trigonal cadmium tin diarsenide in P3m1; r2SCAN+rVV10; K0 54 GPa
orthorhombic LuTeBr in Pmmn; HSE; net spin moment 0.00 μB per atom
cubic Rb(As4O6)(BF4) in F-43m, (311) facet; r²SCAN (remark: perhaps lowered by a distortion); surface energy γ 0.07 J/m2
NaCl-type lithium iodide (100) surface, against: Si; r2SCAN+rVV10; ionization energy (IE) calculated with a semilocal XC functional 6.15 eV; semilocal electron affinity χ = E_vac − EC 1.20 eV [observed: LiI (Fm-3m): ionisation energy = 7.3 eV (photoemission threshold), electron affinity = 1.4 eV]
monoclinic Na2Mo7N12 in Cm; r²SCAN; volume 11.5 Å³ per atom
trigonal KBiZn2Se4 in P-3m1; HSE; calculated smallest direct band-gap energy Eg,dir 2.34 eV; calculated Eg^SOC 1.43 eV; mass density 5.35 g/cc; decomposition energy (negative if stable) 69 meV per atom
orthorhombic PtRuP8F24 (010) surface in Amm2; r2SCAN+rVV10; E_vac − E_VBM 6.04 eV
orthorhombic (NO2)IrF6 in Cmmm; r2SCAN+rVV10; ΔHf -1.27 eV atom⁻¹
monoclinic PdOsSbTe3 (001) surface in P21, slab: large; r²SCAN; ΔE_ads(OH) at the r²SCAN level 0.47 eV; ΔE_ads(OOH) at the r²SCAN level 3.61 eV; E_ads(OH) − E_ads(OOH) (r2SCAN) -3.14 eV
MnFe3Si4 in Im-3m, neutral Fe vacancy; r²SCAN; change in net magnetic moment per vacancy 0.00 μ_B
BaPbO2 in C2/c; r²SCAN; calculated bandgap 2.18 eV
trigonal KNaBaBi3ReO13 (0001) surface in P-3, atoms: as cut; HSE06, as a correction to r2SCAN+rVV10; IP_HSE06 9.86 eV; depth of the HSE06 conduction band minimum below the vacuum level 7.16 eV
TlScS2 in P63/mmc; r²SCAN; volume 23.2 Å³ per atom
monoclinic KNa11BiNb3O16 (010) surface in C2; r²SCAN; surface energy γ 0.75 J/m2
tetragonal ordered InAs0.5P0.5 in I-42d; r2SCAN+rVV10; mass density 5.20 g/cc; decomposition energy (negative if stable) 2 meV per atom; cohesive energy of the solid 3.33 eV atom⁻¹
rhombohedral KBaScPoO6 in R-3m; r²SCAN; volume 15.3 Å³ per atom
alpha-BiB3O6 in C2; HSE06+D3; ΔHf -2.23 eV atom⁻¹
cubic IrCuBe2 (111) surface in Fm-3m; r²SCAN; WF 4.65 eV
tetragonal CaRu2Ge2 in P4/nmm; r²SCAN; mass density 7.18 g/cc; decomposition energy (negative if stable) 121 meV per atom; cohesive energy of the solid 4.93 eV atom⁻¹; electronic DOS g(EF) 0.49 per eV per atom
tetragonal Ca4SnAs4 in P-421c; r2SCAN+rVV10; net spin moment 0.00 μB per atom
triclinic Cu7Al2O10 in P-1; r2SCAN+U+rVV10; mass density 5.71 g/cc; decomposition energy (negative if stable) 31 meV per atom
Ba4Al6O12Te in I-43m; HSE; calculated bandgap 3.71 eV
wurtzite indium monophosphide; r2SCAN+rVV10; weighted surface energy γ̄ (Wulff shape) 0.83 J/m2; flatness of the equilibrium crystal shape 1 [observed: InP (F-43m): surface energy = 0.86 J/m² ((110) face, fracture surface energy)]
Mn2Pt2SbSe in P-4m2; r²SCAN; ΔHf -0.50 eV atom⁻¹